Calculated properties

Ta2MoWSe8 [Imm2], Sb substituting for Se (site 2 of 4), 12.5% Sb
functional: PBE+D3(BJ)
lattice constant a: 3.292 Å
lattice constant b: 26.44 Å
lattice constant c: 5.723 Å
doped-site bond distance d_avg, averaged over the 3 nearest neighbours: 2.936 Å
change in cell volume per atom: 0.852 %

AlInN2 [No. 26], Ge-on-In substitution, 1 in every 8, with +0.8% equibiaxial strain parallel to (001) in the ordered crystal's frame
functional: GGA-PBE
lattice constant a: 3.348 Å
lattice constant b: 5.863 Å
lattice constant c: 5.369 Å
doped-site bond distance d_avg, averaged over the 4 nearest neighbours: 1.953 Å
change in cell volume per atom: -0.541 %

Al3In2As5 [No. 8], Sn-on-In substitution, 1 out of 6
functional: GGA-PBEsol
lattice constant a: 7.112 Å
lattice constant b: 20.91 Å
lattice constant c: 4.115 Å
doped-site bond distance d_avg, averaged over the 4 nearest neighbours: 2.662 Å
change in cell volume per atom: 0.765 %

SnSSe, two-dimensional structure
functional: GGA-PBE
lattice constant a: 3.784 Å
mean nearest-neighbour distance: 2.657 Å
thickness d from the bottommost to the topmost atom: 3.075 Å
average bond length from Se to its 3 closest atoms: 2.718 Å